HfO2 [Pca21], Sc on Hf's site next to interstitial H, charge -1, spin 1/2, about C1 symmetry, nucleus: O with 4 Hf at 2.11 to 2.27 Å, 2.7 Å from the atom with the most spin by r2SCAN on HSE06 geometries (remark: this charge is never the stable one; the electron may be partly the host's own) -> N↑ − N↓ in the atom's Voronoi cell 0.072 electrons
4H-SiC [P63mc], Sc on Si's site next to Ti on Si's site, 4H polytype, charge 0, spin 1/2, on the quasi-cubic site of Si and the quasi-cubic site of Si, about C1 symmetry, nucleus: Si with 4 C at 1.86 to 1.88 Å, 1.86 Å from the atom with the most spin, mean of 2 alike by PBEsol on HSE06 geometries -> N↑ − N↓ in the atom's Voronoi cell 0.007 electrons